Simulation summary

1. shirokshinite (KNaMg2Si4O10F2): r2SCAN lattice thermal conductivity along a at 300 K by the Boltzmann equation in r2SCAN 11.71 W/(m K), lattice thermal conductivity along b at 300 K by the Boltzmann equation in r2SCAN 11.44 W/(m K), lattice thermal conductivity along c at 300 K by the Boltzmann equation in r2SCAN 1.34 W/(m K), free path beyond which half of the heat is carried at 300 K by the Boltzmann equation in r2SCAN 9.7 nm, mean lattice thermal conductivity with one isotope of each element at 300 K by the Boltzmann equation in r2SCAN 8.07 W/(m K), share of the heat-carrying phonons' scattering that is by four-phonon collisions at 300 K by the Boltzmann equation in r2SCAN 15.2 %
2. Ti5Mo3 in C2/m, monoclinic, wavelength: 633, thickness: 10: r2SCAN+rVV10, from the optical spectrum plasma energy of the free electrons 3.58 eV
3. ZnSc2O4 (201) surface in C2/m, monoclinic: r2SCAN surface energy 0.81 J/m2
4. cubic strontium molybdate(IV) in Pm-3m, cubic, (100) face: r2SCAN surface energy 1.31 J/m2
5. Th3HgC in Pm-3m, cubic: r2SCAN volume 26.1 Å³/atom
6. tapiolite-(Mn) (manganese tantalate): r2SCAN+U free path beyond which half of the heat is carried at 300 K by the Boltzmann equation in r2SCAN+U 22.5 nm, share of the heat-carrying phonons' scattering that is by four-phonon collisions at 300 K by the Boltzmann equation in r2SCAN+U 11.0 %
7. SmTiO3Cl in C2/m, monoclinic: HSE06 (remark: without LO-TO splitting) highest zone-center phonon frequency 773 cm-1
8. KCu2Se2 in I4/mmm, tetragonal: r2SCAN net magnetic moment 0.00 μB/atom